ordered Si0.5Ge0.5 (Ama2, #40), (010) facet, slab thickness 22.2 Å, H-passivated / SCAN / electron affinity: 3.84 eV
Al2B2PN3 (P-6m2, #187) / rVV10 / density: 2.450 g/cm³ / mean distance to the nearest neighbour: 1.832 Å / lattice constant a: 3.454 Å / lattice constant c: 9.750 Å / mean distance from N to its 3 nearest neighbours: 1.901 Å / mean distance from P to its 3 nearest neighbours: 1.994 Å
ScSbSeTe2 (R3m), under -1% of biaxial strain in the (0001) plane (on the ordered crystal's own axes) / DFT (PBEsol) (remark: doubtful) / density of states within about 0.4 eV of the Fermi level: 0.071 states/eV per atom
GeSb2S2Te2 (R3m, #160), isolated sheet, 2-layer stack / rVV10 / mean distance to the nearest neighbour: 2.840 Å / height between the outermost atoms: 24.07 Å / mean spacing of the layers: 13.41 Å
AgCu (P3m1, #156), (11-20) facet, thickness t = 4.1 Å / DFT-LDA / theoretical band gap: 0.00 eV
GeSiC (P3m1, #156), (11-20) facet, thickness t = 9.9 Å / DFT-LDA / theoretical band gap: 0.00 eV
rock-salt PbTe (Fm-3m), neutral Pb interstitial, 32-atom cell / DFT (r2SCAN) / largest shift of a host atom: 0.355 Å
CdZnAlGa3O8 (R3m, #160) / MACE-MPA-0 (machine-learned potential) / transverse speed of sound in a polycrystal: 3.333 km/s / elastic Debye temperature: 498.6 K
PtPdGeSi (Pmc21), (010) surface, 18.3 Å film / MS2 / density of states within about 0.2 eV of the Fermi level: 0.341 states/eV per atom
InGaPAs (R3m, #160) / DFT (PBE) / theoretical band gap: 0.00 eV
Heusler Ni2MnSn (Fm-3m), Mg substituting for Mn, 25% Mg / DFT (PBEsol) / density of states within about 0.4 eV of the Fermi level: 0.585 states/eV per atom / spin polarisation near the Fermi level: -17.26 % / net spin moment of the cell: 11.66 μB / largest spin moment on one atom: 3.386 μB
ordered Hf0.5Ti0.5O2 (P21/m, #11) / PET-OMat-S (machine-learned potential) / volume: 18.9 Å³ per atom
Sc2Pb, slab model of the (10-10) surface, ~9 Å thick / WC / density of states within about 0.2 eV of the Fermi level: 1.621 states/eV per atom
CuAlTe2 (I-42d) / hybrid DFT (HSE06) / theoretical smallest direct gap: 2.127 eV [measured: band gap 2.06 eV (approximate)]
cubic SrTiO3 (Pm-3m), neutral Ti-on-Sr antisite, 40-atom cell / RPBE / largest spin moment on one atom: 1.381 μB
In2NP, slab model of the (100) surface, film thickness ~8 Å, plane indexed on the ordered lattice, As replacing the outermost P atoms / DFT-LDA / ionization potential: 5.43 eV